Computed values

According to GGA-PBEsol, the (100) surface of SrMgCdP2 (C2/m) has a γ<sub>surf</sub> of 0.67 J/m2.